First-principles data

With DFT (PBE), we obtain for the (11-20) facet of Cd2AsCl in No. 156 (4.5 Å thick film) a calculated VBM–CBM gap of 1.76 eV.

Calculations on the (110) facet of ZB indium phosphide (8.4 Å thick film) with RPBE+D3(BJ) yield a calculated VBM–CBM gap of 1.32 eV. In the lab, bulk InP (sphalerite, F-43m) shows a band gap of 1.35 eV (at Γ).